Computed values

With revTPSS, we obtain for lead(II) titanate (Pm-3m, cubic) (in the unit cell of PbZrO3) (remark: doubtful) a direction-averaged hole mass mh (harmonic mean) of 1.697 mₑ.

With WC, we obtain for NbSi6Ta2 (C222, orthorhombic) (shear strain of +2.25% between the [100] and [001] directions) an electronic density of states near the Fermi level (within about 0.2 eV) of 0.374 states/eV per atom.